Computed values

Compound, Space group, System, Theory, Formation energy [eV per atom]
ZnHf6N4, Cmcm, -, DFT-r2SCAN, -1.46
ThCr2Si2-type BaRh2As2, I4/mmm, -, DFT-r2SCAN, -0.94
ScInTe3, Fddd, -, DFT-r2SCAN, -0.85
Tc2Co3Al, Cmmm, ISPIN = 1, DFT-r2SCAN, 0.01
Nb5Si2As, I4/mcm, -, r²SCAN+rVV10, -0.73
Ti5Sb3, Pnma, -, DFT-r2SCAN, -0.56
InGaTe3, Cc, -, DFT-r2SCAN, -0.43
Zr4InC3, P63/mmc, -, DFT-r2SCAN, -0.94